DFT results

rhombohedral chromium tribromide, two-dimensional (2D) nanosheet, 2-layer / TPSS / ionization potential: 6.4 eV
ordered GeSe0.25S0.75, two-dimensional (2D) nanosheet / r2SCAN / ionization potential: 4.4 eV
GaAlSbBi, film with its surfaces parallel to the (11-20) planes, around 9 Å in thickness, indices relative to the ordered structure's axes / r2SCAN / ionization potential: 4.6 eV
magnesium titanate (MgTiO3), two-dimensional (2D) nanosheet / PBEsol / ionization potential: 5.2 eV
lanthanum silver oxysulfide (LaAgOS) (P4/nmm, No. 129), (100) surface, slab thickness = 4.1 Å / PBE+D3(BJ) / ionization potential: 4.8 eV
gallium(III) selenide (Ga2Se3), film with its surfaces parallel to the (010) planes, ≈12 Å thick, Se → S substitution at the outermost Se sites / PBE / ionization potential: 5.5 eV
ordered Hf0.75Ti0.25S2 (P2/m, No. 10), two-dimensional (2D) nanosheet, 1L / PBE+D3(BJ) / ionization potential: 6.2 eV
wurtzite SiGe (P63mc), (11-20) surface, 5.9 Å film, hydrogen-capped / HSE06@PBE / ionization potential: 5.5 eV